Computed values

Y2AuP2O in No. 12 by SG4 → computed band gap 0.00 eV
Nb14WZn in No. 123, neutral vacant niobium site (site 2 of 5), 32-atom cell, chemical potentials of the pure elements by r²SCAN → formation energy 2.53 eV
TbIrSi3 in No. 107, substitutional gallium impurity at the silicon site (5-fold site), 1-in-15 replacement by GGA-PBEsol → substitution energy 0.40 eV
ZrIn2, (001)-oriented film, ~14 Å thick, outermost In replaced by Sn by HISS → density of states within about 0.2 eV of the Fermi level 0.388 states/eV per atom
chalcopyrite ZGP, substitutional molybdenum impurity at the zinc site, 1-in-8 replacement by HSE (remark: doubtful: it includes the strain energy of another functional's geometry) → substitution energy 1.95 eV
WMo9Ge6 in C2, neutral N interstitial, 32-atom cell, from the pure elements by HSE (remark: doubtful: it includes the strain energy of another functional's geometry) → formation energy 1.63 eV
Na3Ba3SbBi2 in No. 157, neutral oxygen at an interstitial site, 27 atoms per supercell by HSE → computed widest gap near the Fermi level 1.086 eV, computed gap between filled and empty levels 1.086 eV
K2AlH5 in No. 123, neutral vacant hydrogen site (2-fold site), 32 atoms per supercell by r²SCAN → net spin moment of the cell 1 μB, largest spin moment on one atom 0.023 μB
cadmium polonide in No. 216, neutral interstitial cadmium, 32 atoms per supercell by WC → computed gap between filled and empty levels 0.101 eV
Nb2WCrC2 in No. 99, neutral vacant chromium site, 24 atoms per supercell by GGA-PBEsol → density of states within about 0.4 eV of the Fermi level 0.450 states/eV per atom
ordered PtS0.25SeTe0.75 in No. 1, substitutional bismuth impurity at the selenium site (site 4 of 4), 1-in-8 replacement by r2SCAN+rVV10 (remark: doubtful: it includes the strain energy of another functional's geometry) → substitution energy 0.27 eV
Hf4NbZn5(101) surface in No. 123, slab thickness = 6.5 Å by BEEF-vdW (remark: doubtful: it includes the strain energy of another functional's geometry) → surface energy 1.85 J/m²
ThRuSi3 in No. 107, substitutional aluminum impurity at the silicon site (4-fold site), 1-in-15 replacement by r²SCAN → density of states within about 0.4 eV of the Fermi level 0.347 states/eV per atom
CaTi2O4 in No. 63, substitutional silver impurity at the calcium site, 1-in-6 replacement by MS-B86bl (remark: doubtful: it includes the strain energy of another functional's geometry) → substitution energy 4.22 eV
Ru2PtCuAl2 in No. 65 by v2-sregTM → density of states within about 0.4 eV of the Fermi level 0.777 states/eV per atom
PtBiSb(001) surface in No. 198, slab thickness = 9.9 Å by GAM (remark: doubtful: it includes the strain energy of another functional's geometry) → surface energy 0.29 J/m²
Ag3BrI2 in Imm2, (010) surface, 20.2 Å film by r²SCAN → mean distance to the nearest neighbour 2.734 Å, distance between the film's outermost nuclei 18.36 Å, shortest distance between two atoms 2.686 Å
TiVZn4(110) surface in No. 123, slab thickness = 7.7 Å by r²SCAN (remark: doubtful) → magnetic moment 0.24 μB per atom
La2Ni3ZnSi4 in No. 115, neutral silicon antisite on the nickel site (4-fold site), 30-atom cell, chemical potentials of the pure elements by BEEF-vdW (remark: doubtful: it includes the strain energy of another functional's geometry) → formation energy 0.55 eV
Pd2AuCu3 in P4/mmm, Pt substituting for Pd, 1 in 8 by GGA-PBEsol → substitution energy -0.01 eV
HfV3C4 in R-3m by BLYP → density of states within about 0.2 eV of the Fermi level 0.500 states/eV per atom
Ti5VAg8 in No. 65 by r²SCAN (remark: not the ground state; doubtful) → density of states within about 0.4 eV of the Fermi level 0.615 states/eV per atom, spin polarisation near the Fermi level 17.65 %, largest spin moment on one atom 2.494 μB
CaPdAl6 in No. 123, substitutional indium impurity at the palladium site, 1-in-4 replacement by rMS-RPBEl (remark: doubtful: it includes the strain energy of another functional's geometry) → substitution energy 3.02 eV
AuAg4In(100) surface in No. 12, slab thickness = 17.3 Å by GGA-PBEsol → surface energy 1.06 J/m²
ordered Hg0.5Zn0.5S0.75Te0.25 in No. 156 by GGA-PBEsol → bulk modulus 58 GPa
GeSc2Te4 in No. 119 by r²SCAN → volume 29.2 Å³ per atom
Fe15Co in Pm-3m, neutral Fe vacancy (site 4 of 4), 32-atom cell by r²SCAN → density of states within about 0.4 eV of the Fermi level 0.689 states/eV per atom, spin polarisation near the Fermi level -60.12 %, net spin moment of the cell 81.09 μB, largest spin moment on one atom 2.957 μB
LaYIn6 in No. 123, substitutional zinc impurity at the indium site (next to 8 In, 2 La and 2 Y), 1-in-24 replacement by r2SCAN+D3(BJ) → substitution energy 0.57 eV
Ba2Rh5Ge4 in No. 69, neutral vacant rhodium site (site 1 of 3), 33 atoms per supercell by r²SCAN → density of states within about 0.4 eV of the Fermi level 0.410 states/eV per atom
RhCo8 in I4/mmm, neutral Co vacancy (next to 11 Co and 1 Rh), 27-atom cell by HISS (remark: doubtful: the cells may be in different spin or electronic states, so their differences needn't come from the stated change) → density of states within about 0.4 eV of the Fermi level 0.184 states/eV per atom, spin polarisation near the Fermi level 11.42 %, net spin moment of the cell 48.41 μB, largest spin moment on one atom 2.244 μB
Ga7P3As4 in No. 160 by r2SCAN+D3(BJ)-ATM → formation energy -0.47 eV per atom
MgLu3Rh3Zn2 in No. 38 by r²SCAN → volume 18.5 Å³ per atom